First-principles data

According to HSE06@PBE, orthorhombic magnesium metasilicate perovskite (uniaxial [100] strain of +0.75%) has a calculated lowest direct band-gap energy E_dir of 7.826 eV. As measured, unstrained MgSiO3 (enstatite, Pbca) has a band gap of 8.8 eV (300 K, normal-incidence specular reflectance).
According to r2SCAN meta-GGA, monoclinic HfSi4TiZr2 (Pm) ((001) biaxial strain, ε = -2%) (remark: doubtful: the average over energy may be far from the value at the Fermi level itself, and can even change the other way) has a DOS near EF (about ±0.4 eV) of 0.299 states/eV per atom.
According to DFT (PBE), Au2CuGe3 (P-3m1) has a theoretical density of 9.937 g/cm3, an avg. NN distance rNN of 2.624 Å, a lattice parameter a of 4.011 Å, a cell length c of 16.20 Å and a mean distance between the germanium site and the 6 closest atoms of 2.684 Å.
According to PET-OMAD-S (machine-learned potential), MgPt2 (Fd-3m) (on the lattice of NaPt2) has an isotropic shear modulus μ (Hill approximation) of 64.17 GPa, a VRH-averaged elastic modulus E of 167.5 GPa, an elastic stiffness constant C11 of 200.4 GPa, an elastic stiffness constant C12 of 114.8 GPa, an elastic stiffness constant C44 of 84.15 GPa and a Poisson's ratio (Hill) of 0.305.